Computed values

* InVO4-III, under biaxial strain of -0.75% in the (100) plane: DFT (r2SCAN) energy relative to the unstrained structure 0.572 meV atom⁻¹, ⟨σ_∥⟩ (tension positive) -0.907 GPa
* In5Ga2P5As2 (#160): PET-MAD-S 1.6 (machine-learned potential) lowest zone-centre optic mode frequency (negative when imaginary) 30.31 1/cm
* Cd4HgSSe4 (#160), under biaxial strain of -0.8% in the (0001) plane: DFT-PBEsol lowest zone-centre optic mode frequency (negative when imaginary) 19.91 1/cm
* Mg4HgSTe4 (#160): DFT-PBEsol heat of formation -0.8 eV atom⁻¹
* BeCu2Br4 (I-42m): DFT-PBEsol average ε_∞ 4.508, long-wavelength refractive index n_∞ averaged over polarisation directions 2.123, n_e − n_o -0.017
* BaGa2PbO6 (#148): hybrid DFT (HSE06) computed direct band gap 3.964 eV
* W3Pt6Co2Cu (Cmmm): DFT-PBEsol average volume per atom 14 Å³ per atom
* Sn4Te4SeS (#10): r2SCAN+rVV10 average distance d_avg from Se to the 6 nearest atoms 2.949 Å, average distance d_avg from S to the 6 nearest atoms 2.915 Å
* Hf4N (Cmmm): SCAN+rVV10 computed bandgap energy 0.0 eV
* MoTiCN (#10): HISS average volume per atom 10 Å³ per atom
* CaMgO2 (#59): HISS computed bandgap energy 7.1 eV
* Sn2Cd2SSe3 (#160), cell parameters taken from Sn2Ge2SSe3: DFT (r2SCAN) computed bandgap energy 0.2 eV
* CsK2LaI6 (#146): DFT (LDA) (remark: doubtful: it includes the strain energy of another functional's geometry) heat of formation -1.8 eV atom⁻¹
* SnCd2Hg2Se5 (#119): AK13 (remark: doubtful) average ε_∞ 7.555, long-wavelength refractive index n_∞ averaged over polarisation directions 2.749
* Mg2Zn2S3Se (P3m1): hybrid DFT (HSE06) computed direct band gap 2.957 eV
* LuScV2O8 (#82): r2SCANh computed bandgap energy 3.8 eV